* Li3BS3 (space group Pnma): r2SCAN meta-GGA B/G 2.11, speed of longitudinal sound waves 5.22 km s⁻¹, speed of sound (transverse waves) 2.81 km s⁻¹, average speed of sound 3.14 km s⁻¹, Debye temperature T_D 356 K, κ_L,min 0.88 W/mK